Calculated properties

We ran optB86b-vdW on r²SCAN geometries on V dissolved in hexagonal WC in P-6m2 (chemical potentials bounded by the elemental phases or spontaneous vacancy formation, competing compounds not considered) (remark: the same calculation in r2SCAN missed its lab check) and found that its Q (V_W mechanism, equilibrium, W-rich, from the most stable site) is 10.11 eV and its equilibrium E_a for W-vacancy-assisted diffusion from the ground-state site, C-rich is 9.62 eV.
We ran RPBE on r²SCAN geometries on Pd dissolved in tetragonal WSi2 in I4/mmm (chemical potentials bounded by the elemental phases or spontaneous vacancy formation, competing compounds not considered) (remark: the same calculation in r2SCAN missed its lab check; may not be converged with the cell's size; this route is in doubt) and found that its Q (V_W mechanism, equilibrium, W-rich, from the most stable site) is 9.44 eV, its equilibrium E_a for Si-vacancy-assisted diffusion from the ground-state site, W-rich is 2.09 eV, its equilibrium E_a for W-vacancy-assisted diffusion from the ground-state site, Si-rich is 7.97 eV and its Q (V_Si mechanism, equilibrium, Si-rich, from the most stable site) is 3.35 eV.